Simulation summary

Q: What does r²SCAN give for ZrTi<sub>5</sub>CrN<sub>7</sub> (I4mm) (+2.4% shear deformation between [001] and [100])?
A: The net spin moment is 0.17 μ_B/atom.

Task: estimate the PET-MAD-S 1.6+D3(BJ) (machine-learned potential) result for ordered In<sub>0.5</sub>Al<sub>1.5</sub>O<sub>3</sub> (R3) (+0.75% isotropic strain within the (10-10) plane).
Answer: strain energy 1.363 meV per atom and average in-plane normal stress (+ tensile, − compressive) 3.091 GPa